compound & system & method & remark & result \\
\hline
C6H6 on the mixed silicon/titanium-terminated Ti5Si3 (0001) surface & - & detailed balance with unit sticking on RPBE//rev-vdW-DF2 & the same calculation in rev-vdW-DF2 missed its lab check on binding energies; the program warned about an electronic state & base-10 logarithm of the desorption rate constant in s⁻¹ at 200 °C 12.9; base-10 logarithm of the desorption rate constant in s⁻¹ at 300 °C 13.6; base-10 logarithm of the desorption rate constant in s⁻¹ at 400 °C 14.0 \\
AlH2(CH2CHCH2) on the Al-terminated (100) surface of NiAl & - & detailed balance with unit sticking on optB88-vdW//rev-vdW-DF2 & the same calculation in rev-vdW-DF2 missed its lab check on binding energies; some starts fell apart, so it may be short-lived & base-10 logarithm of the desorption rate constant in s⁻¹ at 200 °C -15.6; base-10 logarithm of the desorption rate constant in s⁻¹ at 300 °C -9.5; base-10 logarithm of the desorption rate constant in s⁻¹ at 400 °C -5.3 \\
C2H4 adsorbed on Ir(100) & - & detailed balance with unit sticking on optB88-vdW//rev-vdW-DF2 & the same calculation in rev-vdW-DF2 missed its lab check on binding energies & base-10 logarithm of the desorption rate constant in s⁻¹ at 200 °C -0.1; base-10 logarithm of the desorption rate constant in s⁻¹ at 300 °C 2.8; base-10 logarithm of the desorption rate constant in s⁻¹ at 400 °C 4.8 \\
AlH2(CH3) on the mixed aluminum/ruthenium-terminated RuAl (110) surface & - & detailed balance with unit sticking on optB88-vdW//rev-vdW-DF2 & the same calculation in rev-vdW-DF2 missed its lab check on binding energies; a bond is so stretched that an adsorbate may be little more than its pieces & base-10 logarithm of the desorption rate constant in s⁻¹ at 200 °C -23.0; base-10 logarithm of the desorption rate constant in s⁻¹ at 300 °C -16.2; base-10 logarithm of the desorption rate constant in s⁻¹ at 400 °C -11.5 \\
Al(Me-amd)(CH3)2 adsorbed on Al/Co-terminated CoAl(110) & Me-amd: N,N'-dimethylacetamidinate & detailed balance with unit sticking on r²SCAN+rVV10//rev-vdW-DF2 & the same calculation in rev-vdW-DF2 missed its lab check on binding energies; a bond is so stretched that an adsorbate may be little more than its pieces; the slab's lower magnetic state isn't used & base-10 logarithm of the desorption rate constant in s⁻¹ at 300 °C -0.4; base-10 logarithm of the desorption rate constant in s⁻¹ at 400 °C 2.6 \\
Rh(100) with adsorbed cyclo-CH2CH2CH2CHCH & - & detailed balance with unit sticking on optB88-vdW//rev-vdW-DF2 & the same calculation in rev-vdW-DF2 missed its lab check on binding energies & base-10 logarithm of the desorption rate constant in s⁻¹ at 200 °C 1.3; base-10 logarithm of the desorption rate constant in s⁻¹ at 300 °C 4.1; base-10 logarithm of the desorption rate constant in s⁻¹ at 400 °C 6.0 \\
W((CH3)3CN)2(N(CH3)2)2 adsorbed on Si-terminated tetragonal WSi2(112) & - & detailed balance with unit sticking on rev-vdW-DF2 & this method missed its lab check on binding energies & base-10 logarithm of the desorption rate constant in s⁻¹ at 200 °C -8.7; base-10 logarithm of the desorption rate constant in s⁻¹ at 300 °C -3.2; base-10 logarithm of the desorption rate constant in s⁻¹ at 400 °C 0.7 \\
Al(Me-amd)(CH3)2 adsorbed on Al/Cu-terminated η2-CuAl(001) (axes b < c < a) & Me-amd: N,N'-dimethylacetamidinate & detailed balance with unit sticking on rev-vdW-DF2 & this method missed its lab check on binding energies & base-10 logarithm of the desorption rate constant in s⁻¹ at 200 °C 1.5; base-10 logarithm of the desorption rate constant in s⁻¹ at 300 °C 5.0; base-10 logarithm of the desorption rate constant in s⁻¹ at 400 °C 7.4 \\